First-principles data

Crystal & Symmetry & System & Method & Average displacement of first-nearest-neighbor atoms away from the defect site [Å] & Maximum atomic displacement in the host lattice [Å] \\
\hline
Li4Ca3Si2N6 & C2/m & neutral Si-on-Li antisite, 30-atom cell & r2SCAN & -0.045 & 0.630 \\
Ge7Sn5 & P3m1, #156 & neutral vacancy on the Ge sublattice (site 7 of 7), simulation box of 36 atoms & r2SCAN & -0.513 & 2.178 \\
AlS2Sn & R-3m, #166 & neutral vacancy on the Al sublattice, simulation box of 28 atoms & r2SCAN & 0.034 & 1.811 \\
F6ScW & Fm-3m, #225 & neutral vacancy on the W sublattice, simulation box of 32 atoms & r2SCAN & 0.171 & 0.171 \\
Ba2CaSr & F-43m, #216 & neutral antisite Ba on the Sr sublattice, simulation box of 32 atoms & r2SCAN & 0.029 & 0.035 \\
Hf2TaNb3N6 & P3m1 & neutral N vacancy (site 3 of 6), 48-atom cell & r2SCAN & 0.001 & 0.048 \\
CdSe4TeZn4 & Cm, #8 & neutral vacancy on the Se sublattice (site 1 of 4), simulation box of 30 atoms & r2SCAN & -0.046 & 0.903 \\
Rh3Zn2Zr & P-3m1, #164 & neutral antisite Zn on the Zr sublattice, simulation box of 36 atoms & r2SCAN & -0.035 & 0.103 \\
CaSr3Zn2 & P4/mmm, #123 & neutral vacancy on the Sr sublattice (14-fold site), simulation box of 24 atoms & r2SCAN & 0.045 & 0.473 \\
Cd2O7P2 & P-1, #2 & neutral vacancy on the O sublattice (site 5 of 7), simulation box of 44 atoms & r2SCAN & -0.163 & 0.175 \\
Cu5Pd4 & Immm, #71 & neutral antisite Cu on the Pd sublattice, simulation box of 27 atoms & r2SCAN & -0.031 & 0.073 \\
Au4In9Pd11 & Cmmm, #65 & neutral vacancy on the In sublattice (10-fold site), simulation box of 48 atoms & r2SCAN & 0.004 & 1.556 \\
AlIn7Sb8 & Amm2, #38 & neutral vacancy on the Sb sublattice (site 4 of 4), simulation box of 32 atoms & r2SCAN & -0.238 & 0.797 \\
V5W11 & P4/mmm, #123 & neutral antisite W on the vanadium sublattice (site 2 of 3), simulation box of 32 atoms & r2SCAN & 0.017 & 0.017 \\
Cd2Pb4S3Se3 & C2/m, #12 & neutral vacancy on the Cd sublattice, simulation box of 36 atoms & PBEsol & 0.218 & 0.346 \\
Ra2ZrO4 & I4/mmm & neutral Ra vacancy, 35-atom cell & r2SCAN & 0.163 & 0.261 \\